Simulation summary

Task: estimate the r2SCAN result for V2PdPt (space group Cmmm, #65).
Answer: λ_dip (reflectance) 690 nm and reflectance at the local minimum of the reflection spectrum 55 %

Task: estimate the r2SCAN+rVV10 result for NaAgPb2Br6 (space group R3).
Answer: energy separation ΔE to the next valence band 0.00 eV